Simulation summary

Within PBEsol+DMFT, TaVGe (P-62m) is found to have a largest lasting moment of a d shell in the paramagnet of 0.638 μB and a largest instantaneous moment of a d shell of 1.951 μB.
Within PBEsol+DMFT, the point defect Ga_As in AsNi₂ (No. 225) (x_Ga = 25%) is found to have a largest lasting moment of a d shell in the paramagnet of 0.088 μB and a largest instantaneous moment of a d shell of 1.000 μB.
Fe substituting for Ge in Ni2Ge (P63/mmc) (1 in 12) was studied in PBEsol+DMFT, where its largest lasting moment of a d shell in the paramagnet equals 2.598 μB and its largest instantaneous moment of a d shell equals 2.757 μB.
Within PBEsol+DMFT, C40 chromium disilicide is found to have a largest lasting moment of a d shell in the paramagnet of 0.039 μB and a largest instantaneous moment of a d shell of 1.806 μB.
Within PBEsol+DMFT, the point defect Ni_Fe in Co₇Fe (No. 225) (1-in-4 replacement) is found to have a largest lasting moment of a d shell in the paramagnet of 1.698 μB and a largest instantaneous moment of a d shell of 2.336 μB.
A nanosheet of AsNi₅Te₂ (No. 139) (3-layer) was studied in PBEsol+DMFT, where its largest lasting moment of a d shell in the paramagnet equals 0.099 μB, its largest instantaneous moment of a d shell equals 0.996 μB and its mass enhancement of the quasiparticles equals 1.389.
Zr substituting for Y in Y2RuFe3 (P63/mmc) (1 in 12) was studied in PBEsol+DMFT, where its largest lasting moment of a d shell in the paramagnet equals 1.300 μB and its largest instantaneous moment of a d shell equals 2.164 μB.
Within PBEsol+DMFT, the neutral point defect Va_Fe in AlFeGa (No. 107) (27-atom supercell) is found to have a largest lasting moment of a d shell in the paramagnet of 0.221 μB and a largest instantaneous moment of a d shell of 1.662 μB.
AlAuCuMn (No. 216) was studied in PBEsol+DMFT, where its largest lasting moment of a d shell in the paramagnet equals 3.556 μB and its largest instantaneous moment of a d shell equals 3.686 μB.
Al₅Co₄Ti (No. 123) was studied in PBEsol+DMFT, where its largest lasting moment of a d shell in the paramagnet equals 0.293 μB and its largest instantaneous moment of a d shell equals 1.663 μB.
Within PBEsol+DMFT, AuNiBi2 (P-3m1) is found to have a largest lasting moment of a d shell in the paramagnet of 0.043 μB, a largest instantaneous moment of a d shell of 0.952 μB and a mass enhancement of the quasiparticles of 1.146.
YRhZn4 (F-43m) was studied in PBEsol+DMFT, where its largest lasting moment of a d shell in the paramagnet equals 0.000 μB and its largest instantaneous moment of a d shell equals 1.122 μB.
Co₂Cr (No. 11) was studied in PBEsol+DMFT, where its largest lasting moment of a d shell in the paramagnet equals 0.212 μB, its largest instantaneous moment of a d shell equals 2.026 μB and its mass enhancement of the quasiparticles equals 1.459.
The point defect Mo_W in monoclinic strontium cobalt tungstate (1-in-4 replacement) was studied in PBEsol+DMFT, where its largest lasting moment of a d shell in the paramagnet equals 2.831 μB and its largest instantaneous moment of a d shell equals 2.869 μB.
an AsCoHf(100) slab (No. 62) (slab thickness = 9.6 Å) was studied in PBEsol+DMFT, where its largest lasting moment of a d shell in the paramagnet equals 0.224 μB, its largest instantaneous moment of a d shell equals 1.410 μB and its mass enhancement of the quasiparticles equals 1.238.
Within PBEsol+DMFT, an iron(II) sulfate(100) slab (No. 31) (slab thickness = 8.9 Å) (remark: not the ground state) is found to have a largest lasting moment of a d shell in the paramagnet of 3.888 μB and a largest instantaneous moment of a d shell of 3.903 μB.
Within PBEsol+DMFT, CoCr₂Se₄ (No. 12) is found to have a largest lasting moment of a d shell in the paramagnet of 3.198 μB and a largest instantaneous moment of a d shell of 3.439 μB.
Within PBEsol+DMFT, TiPt5P (P4/mmm) is found to have a largest lasting moment of a d shell in the paramagnet of 0.241 μB and a largest instantaneous moment of a d shell of 1.571 μB.
Within PBEsol+DMFT, the neutral point defect Va_Mn in GaMnNiRh (No. 216) (32-atom supercell) is found to have a largest lasting moment of a d shell in the paramagnet of 3.758 μB and a largest instantaneous moment of a d shell of 3.885 μB.
a CCrN₂Ti₂(001) slab (No. 71) (slab thickness = 13.3 Å) was studied in PBEsol+DMFT, where its largest lasting moment of a d shell in the paramagnet equals 2.204 μB and its largest instantaneous moment of a d shell equals 2.668 μB.
The (100) surface of FePt2Ga (I4/mmm) (3.9 Å film) was studied in PBEsol+DMFT, where its largest lasting moment of a d shell in the paramagnet equals 2.905 μB and its largest instantaneous moment of a d shell equals 3.009 μB.
BaLaCo2O5 (P4/mmm) was studied in PBEsol+DMFT, where its largest lasting moment of a d shell in the paramagnet equals 3.010 μB and its largest instantaneous moment of a d shell equals 3.085 μB.
CoMnSe₂ (No. 115) was studied in PBEsol+DMFT, where its largest lasting moment of a d shell in the paramagnet equals 2.835 μB and its largest instantaneous moment of a d shell equals 3.263 μB.
Within PBEsol+DMFT, Ta substituting for Ti in TiIrZn2 (F-43m) (1 in 8) is found to have a largest lasting moment of a d shell in the paramagnet of 0.243 μB and a largest instantaneous moment of a d shell of 1.653 μB.
A neutral Mn vacancy (next to 4 Fe and 4 Mn) in Mn2FeSi (I4/mmm) (32-atom cell) was studied in PBEsol+DMFT, where its largest lasting moment of a d shell in the paramagnet equals 3.238 μB and its largest instantaneous moment of a d shell equals 3.465 μB.
The neutral point defect Va_P (8-fold site) in Co₇P₄ (No. 187) (33-atom supercell) was studied in PBEsol+DMFT, where its largest lasting moment of a d shell in the paramagnet equals 1.270 μB and its largest instantaneous moment of a d shell equals 1.731 μB.
Br₄CrCs₂Hg₂ (No. 139) was studied in PBEsol+DMFT, where its largest lasting moment of a d shell in the paramagnet equals 3.957 μB and its largest instantaneous moment of a d shell equals 4.029 μB.
The neutral point defect Va_O (7-fold site) in K₂O₂Pd (No. 36) (30-atom supercell) was studied in PBEsol+DMFT, where its largest lasting moment of a d shell in the paramagnet equals 0.024 μB and its largest instantaneous moment of a d shell equals 0.870 μB.
Within PBEsol+DMFT, a CuNiSc(100) slab (No. 63) (slab thickness = 3.9 Å) is found to have a largest lasting moment of a d shell in the paramagnet of 0.047 μB, a largest instantaneous moment of a d shell of 0.958 μB and a mass enhancement of the quasiparticles of 1.068.
A neutral Mn vacancy in CuMnSnSe4 (Imma) (28-atom cell) was studied in PBEsol+DMFT, where its largest lasting moment of a d shell in the paramagnet equals 3.997 μB and its largest instantaneous moment of a d shell equals 4.110 μB.
Within PBEsol+DMFT, the point defect P_As (next to 6 Cr and 3 Pd) in AsCrPd (No. 189) (x_P = 16.7%) is found to have a largest lasting moment of a d shell in the paramagnet of 3.245 μB and a largest instantaneous moment of a d shell of 3.543 μB.
The neutral point defect Va_Pt (site 3 of 5) in CrMoPt₁₄ (No. 123) (32-atom supercell) was studied in PBEsol+DMFT (remark: doubtful: differences from other cells or methods may come from unequal k-meshes, smearings or other settings), where its largest lasting moment of a d shell in the paramagnet equals 3.484 μB and its largest instantaneous moment of a d shell equals 3.733 μB.